Simulation summary

[DFT (r2SCAN)] Cu1 Ir3 Sb4 Sr2 (space group P-4m2): intensity reflection coefficient at 450 nm = 37 %, intensity reflection coefficient at 550 nm = 41 %, intensity reflection coefficient at 633 nm = 52 %, intensity reflection coefficient at 650 nm = 54 %
[DFT (r2SCAN)] LiSmCu2P2 (space group P-3m1): intensity reflection coefficient at 450 nm = 42 %, intensity reflection coefficient at 550 nm = 41 %, intensity reflection coefficient at 633 nm = 43 %, intensity reflection coefficient at 650 nm = 43 %
[DFT (r2SCAN)] Ta1 Zn1 (space group P4/mmm): intensity reflection coefficient at 450 nm = 45 %, intensity reflection coefficient at 550 nm = 50 %, intensity reflection coefficient at 633 nm = 52 %, intensity reflection coefficient at 650 nm = 52 %
[DFT (r2SCAN)] Al18 Mg3 Ti2 (space group Fd-3m): intensity reflection coefficient at 450 nm = 71 %, intensity reflection coefficient at 550 nm = 69 %, intensity reflection coefficient at 633 nm = 68 %, intensity reflection coefficient at 650 nm = 70 %
[DFT (r2SCAN)] In3 Sr2 (space group Fdd2): intensity reflection coefficient at 450 nm = 50 %, intensity reflection coefficient at 550 nm = 64 %, intensity reflection coefficient at 633 nm = 66 %, intensity reflection coefficient at 650 nm = 66 %
[r2SCAN+rVV10] K8PbTe6 (space group I-42m): intensity reflection coefficient at 450 nm = 24 %, intensity reflection coefficient at 550 nm = 20 %, intensity reflection coefficient at 633 nm = 14 %, intensity reflection coefficient at 650 nm = 14 %
[DFT (r2SCAN)] Mo2 Pt1 Rh6 (space group C2/m): intensity reflection coefficient at 450 nm = 72 %, intensity reflection coefficient at 550 nm = 72 %, intensity reflection coefficient at 633 nm = 72 %, intensity reflection coefficient at 650 nm = 71 %
[DFT (r2SCAN)] Au3InGaSb (space group P21/m): intensity reflection coefficient at 450 nm = 74 %, intensity reflection coefficient at 550 nm = 77 %, intensity reflection coefficient at 633 nm = 78 %, intensity reflection coefficient at 650 nm = 78 %